* Nb3AsP2 in Cm, Cm order with 50% unlike pairs: PBEsol energy relative to the Cm order with 42% unlike pairs -1.140 meV/atom
* ordered Mg0.25Zn0.75O in Cc: SevenNet-0 (machine-learned potential) energy relative to the Cm order with 42% unlike pairs 0.392 meV/atom
* ordered Sc0.25Al0.75N in Cm, Cm-type order, 46% pairs of dissimilar atoms: PET-OMAD-S (machine-learned potential) energy relative to the Cm order with 42% unlike pairs -9.612 meV/atom
* ordered In0.75Al0.25Sb in Cm, Cm-type order, 33% pairs of dissimilar atoms: optB88-vdW (remark: doubtful: it includes the strain energy of another functional's geometry) energy relative to the Cm order with 42% unlike pairs 0.454 meV/atom
* ordered Sn0.125Si0.375Ge0.5 in Cm, Cm-type order, 46% pairs of dissimilar atoms: MACE-MPA-0 (machine-learned potential) energy relative to the Cm order with 42% unlike pairs -3.821 meV/atom
* AlGa3As4 in Cm, Cm order with 46% unlike pairs: LDA energy relative to the Cm order with 42% unlike pairs 0.275 meV/atom
* ordered Ga0.75Al0.25Sb in Cc: PET-OMAD-S (machine-learned potential) energy relative to the Cm order with 42% unlike pairs 0.001 meV/atom
* ordered In0.75Al0.25As in Amm2: LDA energy relative to the Cm order with 42% unlike pairs 4.466 meV/atom